We ran r²SCAN on Pd4Bi3 (I4/mmm) (remark: metallic, and in good metals electrons carry most of the heat) and found that its Pugh's ductility index (B/G) is 5.22, its speed of longitudinal sound waves is 3.32 km/s, its transverse sound velocity is 1.30 km/s, its Debye velocity is 1.47 km/s, its θD is 161 K and its amorphous limit of the lattice thermal conductivity is 0.44 W m-1 K-1.

When AlLa₂Ni₄P₃ (P4̄m2, No. 115) is calculated with r²SCAN, the computed VBM–CBM gap is 0.0 eV.

We ran r²SCAN on Mg₂O₈Sn₃ (P6₃mc, No. 186) and found that its hole effective mass mh* in the (001) plane is 11 m0 and its c-axis hole mass mh,c is 3.2 m0.

We ran r²SCAN shifted to the HSE06 gap on Hf₂InNi₂Sb (I4̄2d, No. 122) and found that its computed energy difference ΔE (absorption onset minus band gap) is 0.30 eV, its direct absorption onset at α = 10 μm⁻¹ is 1.32 eV, its optical absorption coefficient for vertical transitions at a wavelength of 589 nm is 45 per μm and its photovoltaic efficiency limit of a 0.5 μm film from direct optical transitions is 10.2 %.

We ran r²SCAN on Na₂O₂Pd (Immm, No. 71) and found that its V/N is 13 Å3/atom.

We ran HSE06 on Ba₂Se₄Zr (P2₁/m, No. 11) and found that its computed VBM–CBM gap is 2.8 eV.

We ran HSE06 on Na₄S₈TiY₃ (R3̄m, No. 166) and found that its computed VBM–CBM gap is 2.2 eV.

We ran r²SCAN on NbNi₁₂Ti₃ (P4/mmm, No. 123) and found that its imaginary part of the interband dielectric function at 0.5 eV is 6.3, its imaginary part of the interband dielectric function at 0.75 eV is 8.4, its imaginary part of the interband dielectric function at 1 eV is 18, its imaginary part of the interband dielectric function at 1.25 eV is 43, its imaginary part of the interband dielectric function at 1.5 eV is 47 and its imaginary part of the interband dielectric function at 2 eV is 51.

When HfTi2C2 (R-3m) is calculated with r²SCAN, the imaginary part of the interband dielectric function at 0.5 eV is 29, the imaginary part of the interband dielectric function at 0.75 eV is 41, the imaginary part of the interband dielectric function at 1 eV is 21, the imaginary part of the interband dielectric function at 1.25 eV is 18, the imaginary part of the interband dielectric function at 1.5 eV is 18 and the imaginary part of the interband dielectric function at 2 eV is 15.

We ran r²SCAN+rVV10 on Sr2MnAlSe5 (Cmc21) and found that its magnetic moment at the Mn site is 3.99 μ_B.

We ran r²SCAN on Ni₃Pd₂Pt (P1̄, No. 2) and found that its shortest Ni–Ni bond length is 2.50 Å, its shortest Ni–Pt bond length is 2.55 Å and its shortest Ni–Pd bond length is 2.56 Å.

When Er2Co3Si5 (C2/c) is calculated with r²SCAN, the number of 5d electrons per erbium atom in filled states is 2.5, the occupied Er 5d band center relative to the Fermi level is -3.33 eV, the number of 3d electrons per cobalt atom in filled states is 8.0, the occupied Co 3d band center relative to the Fermi level is -2.11 eV, the number of 3p electrons per silicon atom in filled states is 2.8 and the occupied Si 3p band center relative to the Fermi level is -4.12 eV.